Bi1 Br8 Ra6 (space group R-3, No. 148); r2SCAN+rVV10; shortest Ra–Br bond length: 3.33 Å; shortest Ra–Bi bond length: 3.56 Å
Cl8 K5 Mn1 (space group Cmmm, No. 65); r2SCAN+U+rVV10; shortest Mn–Cl bond length: 2.33 Å; shortest K–Cl bond length: 3.04 Å
HoTmO2(CN2) (space group P3m1); r2SCAN; shortest C–N bond length: 1.23 Å; shortest Tm–O bond length: 2.19 Å; shortest Ho–O bond length: 2.20 Å
In1 Mg1 Sr3 (space group Cmcm, No. 63); r2SCAN; shortest Sr–In bond length: 3.53 Å; shortest Sr–Mg bond length: 3.54 Å
Ba6 Ga4 La2 O15 (space group Cc, No. 9); r2SCAN; shortest Ga–O bond length: 1.81 Å; shortest La–O bond length: 2.39 Å; shortest Ba–O bond length: 2.55 Å
C1 Ge1 Nb1 Zr1 (space group P-3m1, No. 164); r2SCAN; shortest Nb–C bond length: 2.22 Å; shortest Zr–C bond length: 2.30 Å; shortest Nb–Ge bond length: 2.75 Å
Pb3 Sn1 Sr4 Te8 (space group R-3m, No. 166); r2SCAN+rVV10; shortest Sn–Te bond length: 3.24 Å; shortest Pb–Te bond length: 3.27 Å; shortest Sr–Te bond length: 3.31 Å
As1 La8 Sb3 Te4 (space group R-3m, No. 166); r2SCAN+rVV10; shortest La–As bond length: 3.10 Å; shortest La–Sb bond length: 3.19 Å; shortest La–Te bond length: 3.26 Å